First-principles data

formula & space group & theory & distance to the next valence band [eV] \\
\hline
Rb$_{3}$K(SeO$_{3}$)$_{2}$ & #164 & DFT-r2SCAN & 0.02 \\
C$_{3}$H$_{6}$AuIN$_{2}$S & #14 & r²SCAN+rVV10 & 0.00 \\
Ba$_{3}$V$_{4}$S$_{13}$ & #15 & r²SCAN+rVV10 & 0.00 \\
Li$_{4}$Ca$_{3}$Ge$_{2}$N$_{6}$ & #12 & DFT-r2SCAN & 0.19 \\
cubic Tb3DyN4 & Pm-3m, no. 221 & DFT-r2SCAN & 0.00 \\
K2PbCl4F2 & C2/m & r²SCAN+rVV10 & 0.21 \\
C$_{24}$H$_{20}$N$_{4}$O$_{4}$ & #2 & r²SCAN+rVV10 & 0.92 \\
YScTe$_{3}$ & #11 & r²SCAN+rVV10 & 0.03 \\
SrSmInBr6 & P-31c & r²SCAN+rVV10 & 0.39 \\
BaHfGe$_{2}$O$_{7}$ & #5 & DFT-r2SCAN & 0.08 \\
C$_{15}$H$_{9}$F$_{3}$O$_{2}$ & #4 & r²SCAN+rVV10 & 0.00 \\
Zr2Ir2BiAs & Pm & DFT-r2SCAN & 0.00 \\
Zn(NO$_{3}$)$_{2}$ (zinc nitrate) & #205 & DFT-r2SCAN & 0.00 \\
MgTi$_{2}$O$_{2}$(PO$_{4}$)$_{2}$ & #43 & DFT-r2SCAN & 0.00 \\
C$_{8}$H$_{8}$N$_{8}$O$_{7}$ & #2 & r²SCAN+rVV10 & 0.01 \\
YAgSeS & #35 & DFT-r2SCAN & 0.53 \\